DFT results

| compound | symmetry | case | functional | remark | result |
|---|---|---|---|---|---|
| ZrN | #225 | unsupported 1.15-nm-thick nanosheet with (100) faces, made, 5 monolayers | RPBE on rescaled r²SCAN geometries | not checked against measurements | energy per atom relative to the bulk crystal at 0 K 0.155 eV/atom; excess energy per unit nominal surface area at 0 K 1.17 J/m² |
| the gas-phase reaction SiBr4 + HF → SiFBr3 + HBr | - | - | CCSD(T)//PBE0-D3(BJ) | - | 298 K reaction enthalpy -53.9 kJ mol⁻¹ |
| nitrogen incorporated in place of oxygen in an amorphous oxide of In, Ga and Zn in the atomic ratio 5:1:6 | - | O site, bond lengths before defect formation: 1.83 Å to Ga, 1.90 Å to Zn, 2.20 Å to In, εF at CBM, vs. ½N2 and ½O2 | hybrid DFT (HSE06) | a learned potential made the glass; not checked against measurements, and a related check on crystals missed; one site in one model | defect formation energy, q = +1 4.38 eV; defect formation energy, q = -1 4.39 eV |
| heavily Sb-doped 4H-SiC (P6_3mc) with 2.78% substitution on the C sublattice (1.3×10²¹ cm⁻³) | - | uncharged dopants in a regular array, each on a hexagonal site next to 4 silicon atoms, r2SCAN lattice as before doping, 3m symmetry at the dopant, SOC ignored | TASK on r²SCAN geometries | not checked against measurements; another form is close in energy, and other methods may prefer it | EF relative to the CB edge (undoped host, equal number of excess electrons, jellium countercharge) 0.433 eV |
| B20 CoSi | P213 | Al on Co's site | DFT (PBEsol) | not checked against measurements | relaxation volume 6.9 Å^3; slope of the defect formation energy versus biaxial strain in the (001) plane (tensile positive) -126 meV/%; slope of defect formation energy vs. axial tensile strain, uniaxial stress in the [100] direction -45 meV/% |
| bimolecular gas-phase insertion step SiH2 + TaF5 → Ta(SiH2F)F4 | - | - | r²SCAN-D4//ωB97X-D3(BJ) | the same calculation in ωB97M-V missed its lab check on transition metals' reaction enthalpies | ΔHr(T = 298 K) -186.1 kJ mol⁻¹ |
| gaseous GeMe2(NC4H8) | - | name: dimethyl(pyrrolidino)germanium | ωB97M-V//ωB97X-D3(BJ) | not checked against measurements | adiabatic electron affinity (AEA) 1.37 eV |
| gas-phase dissociative electron attachment e⁻ + SiH(NHtBu) → Si(NHtBu)⁻ + H | - | - | PBE0-D3(BJ)//ωB97X-D3(BJ) | not checked against measurements; a ground state's spin is unsure | thermochemical threshold at 0 K 2.90 eV |
| bare NiO(100) | - | reaction Ni(hfac)* + Hhfac(g) → Ni(hfac)2* + H* (on O) at a top Ni atom (originally bonded to 5 O), 1.38 nm² cell | RPBE//r²SCAN+rVV10 | not checked against measurements; crowded by its periodic images | ΔE of ligand uptake -0.11 eV |
| O vacancy binding two H atoms in amorphous In-Zn-O (In:Zn = 1:3) | - | averaged across sites | hybrid DFT (HSE06) | a learned potential made the glass; not checked against measurements; in r2SCAN it would probably ionise first at some sites; a larger cell would probably lower r2SCAN's barrier at most sites | lowest single-step barrier for H2 formation from two metal-bound H atoms in charge state 0 1.29 eV |
| formation of [Bi(C3H4N2)(OH)(H2O)5]²⁺ and 2 H2O from [Bi(H2O)8]³⁺ and C3H3N2⁻ in aqueous solution | - | ligand, in any protonation state: imidazole | ωB97M-V/SMD//B3LYP-D4 with no outer waters | this method missed its lab check; the method's mean absolute error on like measurements is 8.1 log units | log K for binding at 25 °C 22.0; ΔG°_rxn(25 °C) -125.5 kJ mol⁻¹ |
| clean (0001) surface of ruthenium | - | reaction Ru(tmm)(CO)3 → C7H5O3Ru* + H* (by C-H scission; Ru(tmm)(CO)3 = tricarbonyl(trimethylenemethane)ruthenium) at a full inhibitor layer of 3-hexyne (bound by hexyne → C6H9* + ½ H2; 3.2 per nm²), less one molecule per cell,, 1.57 nm² periodic slab, gas held at 10 Pa | transition-state theory on rev-vdW-DF2//r²SCAN+rVV10 | not checked against measurements; assumes that the H is carried off; with estimated vibrations | log10(r_net / s⁻¹) per site at 150 °C, competing reactions neglected -11.4; log10(r_net / s⁻¹) per site at 250 °C, competing reactions neglected -9.5; log10(r_net / s⁻¹) per site at 350 °C, competing reactions neglected -8.1 |
| the reaction O2* → 2 O* on Rh(111) precovered with 1.3 acac per nm² | - | 1.57 nm² cell, acac: acetylacetonate | RPBE//rev-vdW-DF2 | any barrier to entering the layer is left out | energy of the activated complex relative to the reactant in the gas phase -0.85 eV |
| N on O's site in amorphous In-Ga oxide (In:Ga = 1:1) | - | at an O site originally bonded to Ga at 1.82 Å, Ga at 2.01 Å, In at 2.16 Å, In at 2.20 Å, Fermi level at the conduction band minimum, against ½N2 and ½O2 | hybrid DFT (HSE06) | a learned potential made the glass; not checked against measurements, and a related check on crystals missed; one site in one model | defect formation energy, q = +1 4.37 eV |
| hydroxylated α-Al2O3(0001), with 15.3 bridging OH per nm² | - | band of the bend of OH bonded to two Al (the 3rd highest in wavenumber of 3 such; one mode per cell) at the reacting site before the step O-H* + SiMe2(NMe2)2 → O-SiMe2(NMe2)* + HNMe2, 1.4 nm² cell | rev-vdW-DF2 | not checked against measurements; less sure, as it couples to atoms that were held | IR band intensity per simulation cell (electric field along the surface normal) 5.9 km/mol |
| an isolated pair of neutral As and Ta atoms | - | lowest electronic state found, relative to the separate atoms | scalar-relativistic r²SCAN | not checked against measurements; lacks spin-orbit coupling, which matters here | energy relative to the separated atoms at R = 1 Å 184.3 eV; energy relative to the separated atoms at R = 1.1 Å 116.6 eV; energy relative to the separated atoms at R = 1.2 Å 74.24 eV; energy relative to the separated atoms at R = 1.3 Å 47.25 eV; energy relative to the separated atoms at R = 1.4 Å 29.61 eV; energy relative to the separated atoms at R = 1.5 Å 18.14 eV |